DFT results

| Compound | Case | Theory | Remark | Result |
|---|---|---|---|---|
| clean W(110) | ordered monolayer of the phosphonic acid C12H27O3P (R-PO(OH)2 → RPO3H* + ½ H2, R = dodecyl), molecular coverage 4.04 nm⁻², 2 per periodic cell | rev-vdW-DF2 | this kind of calculation missed its lab check; such changes were mostly too negative | change in work function on coating -2.87 eV |
| (110) face of silicon capped with hydrogen atoms | reaction Si2H6(g) + H* → SiH3* + SiH4(g) (exchange with a surface group; the molecule's Si atom gives one of its own H atoms to the leaving group, and takes the surface's) at a surface Si atom, slab model with a 1.25 nm² lateral cell | r2SCAN+rVV10 | not checked against measurements | activation barrier (from the adsorbed state) 1.82 eV; transition-state energy (relative to the separated reactants) 1.61 eV; reverse barrier (from the adsorbed products) 1.95 eV; overall barrier (largest rise from any state to a later one, desorption included) 1.82 eV |